Simulation summary

1. B1 AlN, substitutional Er on the Al site (ErAl), doped with 12.5% erbium: r2SCAN net spin moment of the cell 3 μB, largest spin moment on one atom 2.799 μB
2. cubic Hf₃SiO₈ (P4̄3m), substitutional Bi on the Si site (BiSi), 1 out of 4: optB86b-vdW net spin moment of the cell 0.999 μB, largest spin moment on one atom 0.200 μB
3. Ba2AlTaO6 (Fm-3m), Ir substituting for Ta, 1 in 4: PBEsol net spin moment of the cell 2 μB
4. rhombohedral Rb₄PbBr₆ (R3̄c), neutral Br vacancy (VBr), periodic cell with 44 atoms: PBEsol net spin moment of the cell 1 μB, largest spin moment on one atom 0.318 μB
5. WMoSeTe3 (P3m1), Sb substituting for W (next to 6 Se), 12.5% Sb: TASK (remark: doubtful) net spin moment of the cell 0.125 μB, largest spin moment on one atom 0.043 μB
6. triclinic NbS₂F₂ (P1̄), neutral Nb vacancy (VNb), periodic cell with 30 atoms: r2SCAN+rVV10 net spin moment of the cell 1 μB, largest spin moment on one atom 0.296 μB
7. hexagonal YGaO₃ (P6₃cm), substitutional C on the Ga site (CGa), 1 out of 6: HSE06 (remark: doubtful) net spin moment of the cell 0.500 μB, largest spin moment on one atom 0.085 μB
8. monoclinic Ca₂CrPO₇ (Cm), neutral F interstitial defect (Fᵢ), periodic cell with 33 atoms: HLE17 net spin moment of the cell 2 μB, largest spin moment on one atom 1.054 μB
9. Na3Sn2F6Cl (R-3c), Ca substituting for Na (site 2 of 2), 1 in 6: r2SCAN (remark: doubtful: the cells may be in different spin or electronic states, so their differences needn't come from the stated change) net spin moment of the cell 0.500 μB, largest spin moment on one atom 0.060 μB
10. 8H-SiC, substitutional Se on the C site (SeC) (site 4 of 4), doped with 12.5% selenium: WC (remark: doubtful) net spin moment of the cell 0.157 μB, largest spin moment on one atom 0.050 μB
11. monoclinic Bi₂S₃O₁₂ (C2/c), substitutional Zn on the Bi site (ZnBi), 1 out of 4: rVV10+U net spin moment of the cell 0.991 μB, largest spin moment on one atom 0.418 μB
12. rhombohedral AcRhH₆ (R3̄m), substitutional Ti on the Rh site (TiRh), 1 out of 4: PBEsol net spin moment of the cell 1 μB, largest spin moment on one atom 0.456 μB